DFT results

Nb3MnGa2C2 (P3m1, No. 156) by DFT (r2SCAN) → magnetisation 0.31 T, spin polarisation at Fermi level -23 %